HSE06 ΔSCF on r2SCAN+rVV10 geometries gives a surface O atom (bonded to H and 2 Hf; 0.1 Å above the adsorbate-free surface's top heavy atom) beside reacted benzotriazole (split into C6H4N3 (on Hf) and H (on O)) on bare, unpassivated (1̄11) surface of the monoclinic polymorph of HfO₂ (coverage 0.76 per nm²) (remark: its lab check passed, but had no case like this; other products may be lower) an O 1s binding energy (referenced to the vacuum level of the adsorbate-free surface, calibrated to one measured line) of 536.98 eV and a ΔBE(O 1s) vs. the substrate peak of 1.49 eV.